According to r2SCAN+rVV10, SbPoCl [P6_3mc, no. 186] has a layer strain upon isolation from the bulk of 0.0 %, an interlayer distance in the bulk crystal of 6.19 angstrom and a distance of closest approach between atoms of different layers of 3.61 angstrom.